{"compound": "amorphous In-Ga oxide (In:Ga = 3:1)", "system": "O atom (neighbours In at 2.17 Å (which has 5 O), In at 2.19 Å (5 O), In at 2.26 Å (4 O), In at 2.32 Å (5 O); 2.41 Å from the defect) at an O vacancy (charge 0; the missing O was bonded to 3 In; nearest metals In at 1.6 Å, In at 1.8 Å, In at 2.3 Å, Ga at 3.6 Å and In at 3.8 Å), 1 eV broadening, energy scale calibrated to ZnO's measured peak", "method": "r2SCAN with half a core hole", "remark": "such values missed their lab check; a learned potential made the glass", "O K-edge XAS peak position (5th of 5 peaks) [eV]": 545.2}
{"compound": "amorphous multicomponent oxide with In, Ga and Zn cations in a mole ratio of 3:1:1", "system": "O atom (neighbours In at 2.07 Å (which has 5 O), In at 2.10 Å (6 O), In at 2.10 Å (5 O)), defect-free, melt-quenched sample 5, broadened by 1 eV, energy scale aligned to the experimental peak of ZnO", "method": "LAK with a full core hole on r2SCAN geometries", "remark": "such values missed their lab check; a learned potential made the glass", "O K-edge XAS peak position (5th of 5 peaks) [eV]": 545.7}